DFT results

Ni₂PdSi (Cmcm) was studied in r2SCAN meta-GGA, where its heat of formation equals -0.45 eV atom⁻¹.

Within r2SCAN meta-GGA, La2ScNiIr2Sn3 (Amm2) is found to have a heat of formation of -0.76 eV atom⁻¹.

Within r2SCAN meta-GGA, HPaSe (P6̄m2) is found to have a heat of formation of -1.15 eV atom⁻¹.

Within r2SCAN meta-GGA, AuPtZn₆ (C2/m) is found to have a heat of formation of -0.23 eV atom⁻¹.

Within r2SCAN+rVV10, C₈H₂N₁₀O₉ (Fdd2) is found to have a heat of formation of 0.05 eV atom⁻¹.

Within r2SCAN meta-GGA, Ge₄Ir₂Th₃ (C2/m) is found to have a heat of formation of -0.94 eV atom⁻¹.

Within r2SCAN meta-GGA, TaCu5Zn4 (P4/mmm) is found to have a heat of formation of -0.07 eV atom⁻¹.

Within r2SCAN meta-GGA, Ca2Pt3AgGe4 (P-4m2) is found to have a heat of formation of -0.70 eV atom⁻¹.

Within r2SCAN meta-GGA, Co₂GaTi₂ (P4/mbm) is found to have a heat of formation of -0.33 eV atom⁻¹.

Within r2SCAN meta-GGA, AlCu₂Nb (P4/mmm) is found to have a heat of formation of -0.15 eV atom⁻¹.

Within r2SCAN meta-GGA, LaNiSn₂ (Cmcm) is found to have a heat of formation of -0.70 eV atom⁻¹.

Ir₂O₉Sr₃ (R3̄c) was studied in r2SCAN meta-GGA, where its heat of formation equals -1.86 eV atom⁻¹.

Within r2SCAN+rVV10, Ba₃CeCrS₆ (R3̄c) is found to have a heat of formation of -2.18 eV atom⁻¹.

Al₂Co₁₅La₂ (R3̄m) was studied in r2SCAN meta-GGA, where its heat of formation equals -0.06 eV atom⁻¹.

Within r2SCAN+rVV10, LaTe₃Y₂ (Immm) is found to have a heat of formation of -1.64 eV atom⁻¹.

Within r2SCAN+rVV10, In₂LaSb₄Sr₂ (C2/m) is found to have a heat of formation of -0.85 eV atom⁻¹.

Within r2SCAN meta-GGA, RhRuSe₄ (P2₁/c) is found to have a heat of formation of -0.48 eV atom⁻¹.

CaRh₄Sn₃Sr₂ (P4̄m2) was studied in r2SCAN meta-GGA, where its heat of formation equals -0.65 eV atom⁻¹.

F₆LiNiRb₂ (I4/mmm) was studied in r2SCAN+U, where its heat of formation equals -2.67 eV atom⁻¹.

Within r2SCAN meta-GGA, FeSe₂Y₆ (P6̄2m) is found to have a heat of formation of -0.75 eV atom⁻¹.

Within r2SCAN meta-GGA, CGeTi₂ (R3̄m) is found to have a heat of formation of -0.81 eV atom⁻¹.

YbMgCdP2 (P3m1) was studied in r2SCAN meta-GGA, where its heat of formation equals -0.94 eV atom⁻¹.

YNi2Al5 (I4/mmm) was studied in r2SCAN meta-GGA, where its heat of formation equals -0.54 eV atom⁻¹.

Within r2SCAN meta-GGA, Mn6FeRu5 (Immm) is found to have a heat of formation of -0.09 eV atom⁻¹.

Within r2SCAN meta-GGA, CGaSc₂Ti (P4/mmm) is found to have a heat of formation of -0.73 eV atom⁻¹.

Within r2SCAN meta-GGA, Na2W2O7 (Cmce) is found to have a heat of formation of -2.34 eV atom⁻¹. In the lab, Na2W2O7 (Cmce) shows a formation enthalpy of -2485 kJ/mol.

Within r2SCAN meta-GGA, LaNi₂Zn₉ (I4₁/amd) is found to have a heat of formation of -0.32 eV atom⁻¹.

Au₂La₃Pt (Immm) was studied in r2SCAN meta-GGA, where its heat of formation equals -0.96 eV atom⁻¹.

AmO₁₄P₄V₂ (P1̄) was studied in r2SCAN+U, where its heat of formation equals -2.65 eV atom⁻¹.

Bi₃La₄N₂Sr₂ (I4/mmm) was studied in r2SCAN+rVV10, where its heat of formation equals -1.30 eV atom⁻¹.

AlGa₃Ni₄ (R3) was studied in r2SCAN meta-GGA, where its heat of formation equals -0.46 eV atom⁻¹.

Within r2SCAN meta-GGA, BFeTa (Pmma) is found to have a heat of formation of -0.55 eV atom⁻¹.